DFT results

vdW-DF2 run on Si5C4Ge (space group Cm) finished: density of states within about 0.4 eV of the Fermi level = 0.092 states/eV per atom
AM05 run on TiSiC2 (space group P3m1), neutral Si vacancy (site 2 of 2), under -1.5% of biaxial strain in the (0001) plane (on the ordered crystal's own axes), 32-atom cell, from the pure elements (remark: doubtful: it includes the strain energy of another functional's geometry) finished: formation energy = 6.07 eV
DFT-PBE run on AlIn5P6 (space group Pm, #6), neutral In-on-P antisite (In_P) (site 6 of 6), supercell size: 24 atoms finished: mean outward shift of the defect site's first shell of neighbours = 0.186 Å, largest shift of a host atom = 0.317 Å
DFT (r2SCAN) run on AlCu2Ag2 (space group R3m, #160), (11-20) face, t_film = 7.0 Å (remark: doubtful) finished: density of states within about 0.2 eV of the Fermi level = 0.226 states/eV per atom